Simulation summary

According to r²SCAN+rVV10, monoclinic cesium strontium protactinium selenide (Cs₃Sr₂PaSe₆) [#12] has a mh* (3° from a) of 2.3 m0, a b-axis hole mass mh,b of 2.7 m0 and a mh* (3° from c*) of 3.7 m0.